{"formula": "gas-phase reaction HfCpCl3 + B(OH)(OSiH3)2 → Hf(OB(OSiH3)2)Cl3 + CpH", "case": "second reactant: a molecular model of boron's hydroxyl; surface modeled: silica", "xc": "r2SCAN-D4//ωB97X-D3(BJ)", "remark": "not checked against measurements; another of the model's groups binds in the highest saddle, which may lie too low; part of the path wasn't followed, so the barrier may be higher", "Δ‡H at 298 K (singlet PES, referenced to separated reactants) [kJ/mol]": 56.0}
{"formula": "bare amorphous Al2O3", "case": "Cl atom (bonded to Al of the surface) of reacted HfCl4 (split into Cl3Hf (on Al and O) and Cl (on Al)), coverage 0.90 per nm²", "xc": "r2SCAN+rVV10", "remark": "one small patch, and a learned potential made the glass; other products may be lower", "adsorbate–surface Cl–Al bond length [Å]": 2.23, "vertical offset Δz from the highest non-H atom of the pre-adsorption surface [Å]": 0.4}
{"formula": "hafnium monosilicide (210) surface", "sg": "Pnma", "case": "outer planes as cut: Hf2/Hf2/Si2/Si2 at depths of 0.0/0.5/0.7/2.4 Å, axes: 6.9 × 3.8 × 5.2 Å", "xc": "RPBE//rev-vdW-DF2", "remark": "not checked against measurements", "work function Φ [eV]": 3.3}
{"formula": "Ta(NMe2)5 adsorbed on hydroxylated monoclinic HfO2(-111), with 2.3 terminal OH and 2.3 bridging OH per nm²", "case": "coverage 0.76 per nm², intact", "xc": "r2SCAN+rVV10", "remark": "at best metastable, as a reacted form is lower in r2SCAN+rVV10", "E_def(surface) [eV]": 0.55, "adsorbate strain energy (distortion/interaction analysis) [eV]": 0.77, "adsorbate-surface interaction energy E_int at the adsorbed geometry [eV]": -2.85, "nonlocal dispersion component of E_ads [eV]": -1.01}